Calculated properties

PBEsol (partly with r2SCAN force constants) + T-matrix and Boltzmann transport run on 3C-SiC [F4̄3m], Pb_Si, neutral, 1e20 defects/cm³ (remark: the same calculation in r2SCAN missed its lab check; from a small supercell, whose images affect the defect strongly) finished: mean phonon-defect scattering rate (2 THz) = 8.1 ns⁻¹, mean phonon-defect scattering rate (3 THz) = 560 ns⁻¹, mean phonon-defect scattering rate (4 THz) = 230 ns⁻¹, mean phonon-defect scattering rate (6 THz) = 59 ns⁻¹, mean phonon-defect scattering rate (8 THz) = 67 ns⁻¹, mean phonon-defect scattering rate (12 THz) = 73 ns⁻¹
PBEsol run on Sn-doped rutile TiO₂ (1 Sn replacing Ti in 8 formula units), (001) film at -2% biaxial strain, space group C2/m, the ideal rutile cell's axes a ≤ b, single domain at 0 K and fixed strain (remark: the same calculation in r2SCAN+rVV10 missed its lab check; functionals give different space groups; undoped rutile TiO2 comes out much too soft) finished: permittivity between fields of ±1 MV/cm (normal to the film) = 214, polarization induced by 1 MV/cm (normal to the film) = 18.82 μC/cm², energy density stored at 1 MV/cm (normal to the film) = 7.25 J/cm³
HSE06 on r2SCAN geometries run on amorphous InGaZnO4 (cooled at 3 K/ps), Zn atom (bonded to 4 O; 3.38 Å from the defect) at interstitial H (charge -1; as H on metal; nearest metals Zn at 1.6 Å, Zn at 1.8 Å, Ga at 3.0 Å, Zn at 3.4 Å and Zn at 3.4 Å) (remark: such values missed their lab check; a learned potential made the glass; usually not the lowest form at this charge; includes a lasting rearrangement of the glass) finished: quadrupole coupling C_Q of ⁶⁷Zn = 29.1 MHz
scalar-relativistic LDA run on Pd–Pd pair (neutral atoms, isolated), lowest electronic state found, relative to the separate atoms (remark: not checked against measurements) finished: interaction energy (1.4 Å apart) = 33.05 eV, interaction energy (1.5 Å apart) = 19.78 eV, interaction energy (1.6 Å apart) = 11.36 eV, interaction energy (1.8 Å apart) = 2.769 eV, interaction energy (2 Å apart) = -0.538 eV, interaction energy (2.2 Å apart) = -1.455 eV
RPBE run on Al adatom on the Al-terminated D0_22 Al₃Ti(001) surface, ideal cut, lowest-energy termination (remark: the same calculation in r2SCAN missed its lab check on pure metals' adatoms) finished: migration barrier = 0.63 eV, activation energy of diffusion, formation plus migration (stoichiometric crystal at 300 °C) = 1.02 eV
r2SCAN+rVV10 run on bare W(110), Mo(CO)6 adsorbed on a full inhibitor layer of thiophene (bound by thiophene → C4H4S*; 2.7 per nm²), 1.48 nm² cell finished: shortest distance from the molecule's O to an inhibitor's H = 2.45 Å, height of the precursor's Mo above the undisturbed layer's top heavy atom = 3.3 Å, net Bader charge of the adsorbed molecule = -0.05 e
HSE06 ΔSCF on r2SCAN+rVV10 geometries run on SiO₂ (amorphous, 4.1 surface OH per nm²), O atom (in C7H6O; bonded to C, and to Si of the surface; accepting an H bond from O) of reacted benzaldehyde (inserted into a surface Si-O bond), coverage 0.69 per nm² (remark: not checked against measurements; one small patch, and a learned potential made the glass; the surface is metastable, as it has a lower form; other products may be lower) finished: core-level O 1s binding-energy shift (relative to O bonded to C in gaseous benzaldehyde) = 1.02 eV
r2SCAN+rVV10 run on monoclinic P21/c Hf₀.₅Zr₀.₅O₂ with 6.25% cation-site Gd doping and 1.56% of O sites vacant for charge compensation, clamped to the polar phase's (001) plane at -2% biaxial strain, in its own lowest orientation, one quasi-random Hf15Zr15Gd2O63 cell (remark: not checked against measurements) finished: energy relative to the polar Pca21 film = -7.9 meV per formula unit
PBEsol ΔSCF on r2SCAN geometries run on monoclinic HfO₂ [P2₁/c], Sr_Hf, charge -2, atom: O with 2 Hf at 1.95 to 2.04 Å and 1 Sr at 2.29 Å, 2.3 Å from the defect (remark: such values missed their lab check) finished: core-level O 1s binding-energy shift (relative to the same site in the perfect crystal) = -1.02 eV, core-level O 1s binding-energy shift (relative to the mean over O's sites in the perfect crystal) = -1.26 eV
HSE06-D3(BJ)//r2SCAN+rVV10 run on Si(110), with one H on each top Si atom, reaction Si-H* + SiCl4 → Si-SiCl3* + HCl, 1.25 nm² cell (remark: r2SCAN+rVV10 missed its lab check on barriers) finished: activation barrier (from the adsorbed state) = 2.73 eV, transition-state energy (relative to the separated reactants) = 2.31 eV
r2SCAN+rVV10 run on clean cobalt (0001) surface, full inhibitor layer of 3-hexyne (bound by hexyne → C6H9* + ½ H2), 1.47 nm² cell, 3.4 molecules per nm² finished: work function = 3.31 eV
RPBE//rev-vdW-DF2 run on the reaction N2H4* → NH2NH* + H* on Mo(110) precovered with 6.2 Br per nm², 1.12 nm² cell finished: activation barrier from the adsorbed reactant = 0.82 eV, reverse activation barrier from the separately adsorbed products = 1.70 eV, energy of the transition state less that on the clean surface, both relative to the gas = 0.53 eV